Calculated properties

HSE06 + spin-orbit coupling predicts that Ge0.9375Sn0.0625/ZnS0.375Se0.375Te0.25 on GaAs(110) has a hole barrier from the first layer into the second of 1.430 eV, a calculated first layer's gap of 0.483 eV and a calculated second layer's gap of 2.102 eV.
r2SCAN+rVV10 gives Fm-3m HfO2(110), distorted by relaxation, on Fm-3m Ag(110) (remark: an idealized interface; this method failed its lab check) an inverse interface capacitance with frozen ions of 1.1 m²/F and an added equivalent oxide thickness with frozen ions of 0.4 Å.
r2SCAN+rVV10 with HSE06 band edges predicts that a vertical ZrNCl/GeSe heterostructure of monolayers (remark: unreliable, as it has next to no gap) has an electron barrier from the lower sheet into the upper of -1.358 eV.
r2SCAN with HSE06 band edges gives the MoNi3/BAs (001) interface (remark: this method failed its lab check) an electron barrier of 1.37 eV and a hole barrier of 0.39 eV.
r2SCAN+rVV10 predicts that NiAl (110) on ZrO2-terminated BaZrO3 (001) (remark: this method failed a lab check: a work of adhesion's change between two substrates) has a work of separation of 1.30 J/m², a work of adhesion (at most twice the metal's surface energy) of 1.30 J/m² and a contact angle of 110 degrees.
r2SCAN gives the Ta3Y/a-ZrO2 interface (remark: a learned potential made the glass; this method failed a lab check: effective work function on HfO₂) an effective work function of 3.599 eV.
r2SCAN with HSE06 band edges predicts that the PdTa/a-HfO2 interface (remark: a learned potential made the glass; doubtful) has a hole barrier of 3.834 eV.
r2SCAN+rVV10 predicts that Ni (111) on LiYF4 (112) has a spacing of 1.99 Å.